DFT results

- uncovered (0001) face of ruthenium, surface Ru atom (bonded to H and 9 Ru, and to Si of the adsorbate; 0.1 Å above the adsorbate-free surface's top heavy atom; one of 2 alike) beside reacted SiH2I2 (split into Si (on Ru), 2 × H (on Ru) and 2 × I (on Ru)), surface coverage 0.99 nm⁻²: PBEsol ΔSCF on r2SCAN+rVV10 geometries (remark: its lab check passed, but had no case like this; other products may be lower) Fermi-referenced Ru 3d5/2 XPS binding energy calibrated to a single measured peak 279.68 eV, ΔEB(Ru 3d5/2) relative to the substrate line -0.32 eV
- gaseous tricarbonyl(2,3-dimethylbutadiene)ruthenium (Ru(dmbd)(CO)3), Ru atom (bonded to 7 C), isolated molecular species: r2SCAN ΔSCF on r2SCAN+rVV10 geometries (remark: its lab check passed, but lacked some of these elements; its calibration, in a metal, may not carry over; less sure for a transition metal in a compound) binding energy Eb of the ruthenium 3d5/2 level with respect to the vacuum level on a scale anchored to one measured peak 287.40 eV